An interstitial iron atom (Fe_{i}) in c-boron arsenide (charge +1, 3 unpaired electrons, no free-carrier scattering) was studied in HSE06 (partly with r2SCAN force constants) + T-matrix and Boltzmann transport (remark: the same calculation in r2SCAN missed its lab check on dopants that give free carriers; leaves out scattering by the defect's spin or reorientation; rough, as its electronic state depends on the k-points), where its defect concentration n_d that lowers κ_L by 10% at 300 K equals 3.3e+17 cm^-3 and its defect concentration n_d that lowers κ_L by 50% at 300 K equals 3.5e+18 cm^-3.